DFT results

Compound, Symmetry, measured, Theory, Remark, Crystal density [g/cm^3]
ZrAg2, I4/mmm, -, r2SCAN, elastically unstable, 8.99
rhombohedral tricalcium silicate, -, density = 3.02 g/cm³ (hatrurite), r2SCAN, -, 3.13
Ti4MnRh, P4/mmm, -, r2SCAN, -, 6.44
C5H3ClCuN2O2, Pbcm, -, r2SCAN+rVV10, -, 2.33
BaFe2GeN2, P21/m, -, r2SCAN, elastically unstable, 5.24
NbMn4Pt, F-43m, -, r2SCAN, -, 10.1
Ba4Sn5Ge2, P2/m, -, r2SCAN, -, 5.71
La2Pd5Zn, I4mm, -, r2SCAN, elastically unstable, 9.01
Ag2Ti4O9, C2/m, -, r2SCAN, -, 4.92
Ba5Ti4MoO15, Cmmm, -, r2SCAN+U, -, 6.24
KFe2Mo2O10H3, C2/m, -, r2SCAN+U, -, 3.76
CaGa2O(BO3)2, R32, -, r2SCAN, -, 3.15